DFT results

At the r2SCAN+rVV10 level, one H2 molecule on free-standing monolayer 1H-MoS2 with a vacancy of one Mo and three of its S neighbours (cut from the upper face) (upper-face physisorption minimum) (remark: the defect has reconstructed, with an atom moved to another site) shows a H-H bond length in the molecule of 0.745 Å, a largest displacement of an atom of the sheet of 0.01 Å and a net spin moment of 0.00 μB.